Computed values

| formula | symmetry | case | theory | result |
|---|---|---|---|---|
| HfTa₂C₃ | No. 164 | -1.5% uniaxial strain along [1-100], other dimensions held | DFT (PBEsol) | mean nearest-neighbour distance 2.215 Å; d_min(Hf–first shell) 2.258 Å; maximum first-shell Hf–neighbour separation r_max 2.275 Å |
| Sr₂PtO₂S₂ | No. 44 | +1% uniaxial strain along [001], other dimensions held | DFT (PBE) | mean nearest-neighbour distance 2.292 Å; d_min(O–first shell) 2.055 Å; maximum first-shell O–neighbour separation r_max 2.106 Å |
| YRe₂SiC | No. 63 | +2% biaxial strain in the (001) plane, other dimensions held | DFT (PBE) | mean nearest-neighbour distance 2.236 Å; d_min(Si–first shell) 2.506 Å; maximum first-shell Si–neighbour separation r_max 2.528 Å |
| WTiO₄ | No. 65 | +1.2% shear strain between [100] and [001] | DFT (PBE) | mean nearest-neighbour distance 1.988 Å; d_min(O–first shell) 1.968 Å; maximum first-shell O–neighbour separation r_max 2.030 Å |
| HfNbC₂ | No. 187 | on the lattice of TaNbC2 | DFT (PBE) | mean nearest-neighbour distance 2.260 Å; mean distance d_avg of the 6 nearest atoms from the Hf site 2.307 Å |
| TiN | No. 225 | on the lattice of ZrN | DFT (PBE) | mean nearest-neighbour distance 2.300 Å; mean distance d_avg of the 6 nearest atoms from the Ti site 2.300 Å |
| Ge3C | P-4m2 | +2.4% biaxial strain in the (110) plane, other dimensions held | DFT (PBEsol) | mean nearest-neighbour distance 2.225 Å; d_min(Ge–first shell) 2.111 Å; maximum first-shell Ge–neighbour separation r_max 2.415 Å |
| Bi₂SbSe₃ | No. 164 | on the lattice of Bi2SbTe3 | DFT-LDA | mean nearest-neighbour distance 3.143 Å; mean distance d_avg of the 6 nearest atoms from the Se site 3.157 Å |
| TlLiOS | No. 129 | on the lattice of LaLiOS | PBE+D3(BJ) | mean nearest-neighbour distance 2.370 Å; mean distance d_avg of the 4 nearest atoms from the Tl site 2.290 Å |
| ZrSSe | - | 2D form, on the lattice of SnSSe | DFT (PBEsol) | mean nearest-neighbour distance 2.588 Å; vertical height h between the lowest and highest atoms 3.182 Å; mean distance d_avg of the 6 nearest atoms from the Zr site 2.621 Å |
| SnV₂S₆ | - | 2D form | DFT (PBE) | mean nearest-neighbour distance 2.423 Å; vertical height h between the lowest and highest atoms 2.817 Å; lattice constant a 6.041 Å; mean distance d_avg of the 6 nearest atoms from the V site 2.404 Å |
| HfTi2ZrO8 | Pmm2 | +3.6% shear strain between [010] and [001] | DFT (PBEsol) | mean nearest-neighbour distance 1.979 Å; d_min(Hf–first shell) 2.011 Å; maximum first-shell Hf–neighbour separation r_max 2.139 Å |
| TaZrN₂ | No. 187 | on the lattice of HfZrN2 | DFT (PBEsol) | mean nearest-neighbour distance 2.245 Å; mean distance d_avg of the 6 nearest atoms from the Ta site 2.226 Å |
| Cs₂FCl | No. 166 | +2.4% biaxial strain in the (0001) plane, other dimensions held | DFT (r2SCAN) | mean nearest-neighbour distance 3.215 Å; d_min(Cl–first shell) 3.477 Å; maximum first-shell Cl–neighbour separation r_max 3.477 Å |
| HfReS₂Te₂ | No. 156 | on the lattice of MoReS2Te2 | PBE+D3(BJ) | mean nearest-neighbour distance 2.560 Å; mean distance d_avg of the 6 nearest atoms from the Hf site 2.702 Å |
| VMoC2 | P4/mmm | on the lattice of VNbC2 | DFT (PBE) | mean nearest-neighbour distance 2.168 Å; mean distance d_avg of the 6 nearest atoms from the Mo site 2.174 Å |